1. Ba2GeSe2TeS (Pm): MACE-MPA-0 (machine-learned potential) (remark: doubtful: the cell and its end members may not have kept one structure) enthalpy of mixing ΔH_mix from the P21/m end members Ba2GeSe2Te2 and Ba2GeSe2S2 12.59 meV per atom